DFT results

Within SevenNet-0+D3(BJ) (machine-learned potential), Mg4CdZnO6 [P2/m] is found to have a shear modulus (Hill average) of 72.33 GPa, a Young's modulus (Hill average) of 187.1 GPa, a Poisson's ratio (Hill average) of 0.294, a longitudinal speed of sound in a polycrystal of 6.993 km/s, a transverse speed of sound in a polycrystal of 3.780 km/s and an elastic Debye temperature of 580.3 K.

ordered InAs0.5Sb0.5 [P-4m2] was studied in DFT (PBEsol) (remark: doubtful), where its shear modulus (Hill average) equals 20.81 GPa, its Young's modulus (Hill average) equals 54.57 GPa, its elastic constant C11 equals 77.89 GPa, its elastic constant C12 equals 29.08 GPa, its elastic constant C13 equals 37.91 GPa and its elastic constant C33 equals 68.05 GPa.

Within SevenNet-0 (machine-learned potential), Sn4C3Ge [P-43m] is found to have a shear modulus (Hill average) of 34.65 GPa, a Young's modulus (Hill average) of 93.56 GPa, an elastic constant C11 of 141.9 GPa, an elastic constant C12 of 85.11 GPa and an elastic constant C44 of 39.59 GPa.

Within DFT (PBEsol), ordered Hf0.5Zr0.5O2 [I-4m2] is found to have a shear modulus (Hill average) of 43.69 GPa, a Young's modulus (Hill average) of 121.8 GPa, an elastic constant C11 of 356.1 GPa, an elastic constant C12 of 107.6 GPa and an elastic constant C13 of 145.9 GPa.

Within SevenNet-l3i5 (machine-learned potential), CdMnTi2O6 [R-3] (R-3 configuration, 100% heteroatomic pairs) is found to have a shear modulus (Hill average) of 48.50 GPa, a Young's modulus (Hill average) of 131.3 GPa, a highest zone-centre vibration of the computed cell of 704.4 cm⁻¹, an energy relative to the R3 order of 1.994 meV/atom, a Poisson's ratio (Hill average) of 0.353 and a longitudinal speed of sound in a polycrystal of 6.488 km/s.

Within PET-OMat-S+D3(BJ) (machine-learned potential), ordered In0.25Ga0.75Te [P3m1] is found to have a shear modulus (Hill average) of 16.37 GPa, a Young's modulus (Hill average) of 41.02 GPa, an elastic constant C11 of 65.54 GPa, an elastic constant C12 of 21.45 GPa, an elastic constant C13 of 12.30 GPa and an elastic constant C33 of 38.03 GPa.

SrAg4AsSb [R3m] was studied in PET-OMAD-S (machine-learned potential), where its shear modulus (Hill average) equals 12.58 GPa, its Young's modulus (Hill average) equals 35.33 GPa, its elastic constant C11 equals 121.2 GPa, its elastic constant C12 equals 60.60 GPa, its elastic constant C13 equals 33.28 GPa and its elastic constant C33 equals 81.41 GPa.

Within SevenNet-l3i5 (machine-learned potential), PtCo2Si6 [Immm] is found to have a shear modulus (Hill average) of 30.07 GPa and a Young's modulus (Hill average) of 84.63 GPa.

ordered Cd0.5Zn0.5Se [P-4m2] was studied in MACE-MPA-0 (machine-learned potential), where its shear modulus (Hill average) equals 17.82 GPa, its Young's modulus (Hill average) equals 47.48 GPa, its elastic constant C11 equals 76.95 GPa, its elastic constant C12 equals 21.73 GPa, its elastic constant C13 equals 40.99 GPa and its elastic constant C33 equals 63.98 GPa.

Within SevenNet-l3i5 (machine-learned potential), FeCoPd2B4 [Pm] (remark: doubtful: it relaxed to a cell whose proportions differ from the given one's by over 8%) is found to have a shear modulus (Hill average) of 57.99 GPa and a Young's modulus (Hill average) of 161.3 GPa.

Within GFN1-xTB (tight binding), hcp palladium (initial structure: hcp) is found to have a shear modulus (Hill average) of 13.89 GPa, a Young's modulus (Hill average) of 40.43 GPa and an energy relative to the fcc structure of 19.72 meV/atom. In experiments on Pd (Fm-3m), the shear modulus is 43 GPa (polycrystal, coarse-grained, fully dense). In experiments on Pd (fcc, Fm-3m), the Young's modulus is 117 GPa.

titanium orthosilicate (TiSiO4) [Cmmm] (lattice fixed to that of SnSiO4) was studied in DFT (PBEsol), where its shear modulus (Hill average) equals 123.7 GPa, its Young's modulus (Hill average) equals 301.4 GPa, its Poisson's ratio (Hill average) equals 0.218, its longitudinal speed of sound in a polycrystal equals 9.391 km/s and its transverse speed of sound in a polycrystal equals 5.639 km/s.

Cu5NiSn2 [Pm] was studied in PET-OMat-S (machine-learned potential), where its shear modulus (Hill average) equals 45.79 GPa, its Young's modulus (Hill average) equals 121.4 GPa, its Poisson's ratio (Hill average) equals 0.326, its longitudinal speed of sound in a polycrystal equals 4.428 km/s, its transverse speed of sound in a polycrystal equals 2.252 km/s and its elastic Debye temperature equals 310.9 K.

CdHg2Te3 [P3m1] was studied in MACE-MPA-0 (machine-learned potential), where its shear modulus (Hill average) equals 13.53 GPa, its Young's modulus (Hill average) equals 36.05 GPa, its elastic constant C11 equals 58.98 GPa, its elastic constant C12 equals 27.18 GPa, its elastic constant C13 equals 22.26 GPa and its elastic constant C33 equals 61.33 GPa.

iron (Fe) [Fm-3m] was studied in PET-OMat-S (machine-learned potential), where its shear modulus (Hill average) equals 99.62 GPa, its Young's modulus (Hill average) equals 228.1 GPa, its elastic constant C11 equals 166.8 GPa, its elastic constant C12 equals 77.25 GPa, its elastic constant C44 equals 168.7 GPa and its Poisson's ratio (Hill average) equals 0.145. Experiment gives Fe (Im-3m) a shear modulus of 81.6 GPa (293 K) and a Poisson's ratio of 0.3 (polycrystalline average). Experiment gives Fe (ferrite (bcc), Im-3m) a Young's modulus of 211 GPa (293 K, dynamic technique).

Within SevenNet-0+D3(BJ) (machine-learned potential), MgPbO2 [P4mm] is found to have a shear modulus (Hill average) of 17.20 GPa, a Young's modulus (Hill average) of 44.08 GPa, an elastic constant C11 of 104.2 GPa, an elastic constant C12 of 66.24 GPa, an elastic constant C13 of 12.86 GPa and an elastic constant C33 of 22.23 GPa.

Within MACE-MPA-0 (machine-learned potential), LaBiSc2O6 [P-3m1] is found to have a shear modulus (Hill average) of 53.44 GPa, a Young's modulus (Hill average) of 141.2 GPa, an elastic constant C11 of 194.8 GPa, an elastic constant C12 of 109.4 GPa, an elastic constant C13 of 95.96 GPa and an elastic constant C33 of 193.1 GPa.

Within PET-OMAD-S+D3(BJ) (machine-learned potential), In2GaSb3 [Imm2] is found to have a shear modulus (Hill average) of 21.52 GPa, a Young's modulus (Hill average) of 56.00 GPa, a Poisson's ratio (Hill average) of 0.301, a Vickers hardness (empirical estimate) of 3.249 GPa, a longitudinal speed of sound in a polycrystal of 3.587 km/s and a transverse speed of sound in a polycrystal of 1.913 km/s.

Within PET-OMat-S (machine-learned potential), NbAl5 [R-3c] is found to have a shear modulus (Hill average) of 70.58 GPa, a Young's modulus (Hill average) of 173.0 GPa, an elastic constant C11 of 170.6 GPa, an elastic constant C12 of 44.81 GPa, an elastic constant C13 of 77.94 GPa and an elastic constant C33 of 223.2 GPa.

Within PET-OMat-S (machine-learned potential), ScWC2 [P63/mmc] is found to have a shear modulus (Hill average) of 156.6 GPa, a Young's modulus (Hill average) of 383.6 GPa, an elastic constant C11 of 479.0 GPa, an elastic constant C12 of 98.51 GPa, an elastic constant C13 of 135.8 GPa and an elastic constant C33 of 392.3 GPa.

Within SevenNet-l3i5 (machine-learned potential), ordered Hg0.5Zn0.5Se [P3m1] is found to have a shear modulus (Hill average) of 15.80 GPa, a Young's modulus (Hill average) of 42.64 GPa, an elastic constant C11 of 65.83 GPa, an elastic constant C12 of 38.20 GPa, an elastic constant C13 of 32.33 GPa and an elastic constant C33 of 89.66 GPa.

Within SevenNet-l3i5 (machine-learned potential), ordered Rb0.5Li0.5TaO3 [P4/mmm] is found to have a shear modulus (Hill average) of 101.0 GPa, a Young's modulus (Hill average) of 257.6 GPa, a Poisson's ratio (Hill average) of 0.275, a longitudinal speed of sound in a polycrystal of 6.793 km/s, a transverse speed of sound in a polycrystal of 3.786 km/s and an elastic Debye temperature of 534.3 K.

YGaAl2N4 [P-42m] was studied in SevenNet-0+D3(BJ) (machine-learned potential), where its shear modulus (Hill average) equals 57.53 GPa, its Young's modulus (Hill average) equals 154.6 GPa, its elastic constant C11 equals 210.7 GPa, its elastic constant C12 equals 139.0 GPa, its elastic constant C13 equals 140.3 GPa and its elastic constant C33 equals 227.2 GPa.

ordered AlP0.5As0.5 [R3m] was studied in PET-OMat-S (machine-learned potential), where its shear modulus (Hill average) equals 42.78 GPa, its Young's modulus (Hill average) equals 107.5 GPa, its elastic constant C11 equals 138.4 GPa, its elastic constant C12 equals 45.62 GPa, its elastic constant C13 equals 37.00 GPa and its elastic constant C33 equals 147.8 GPa.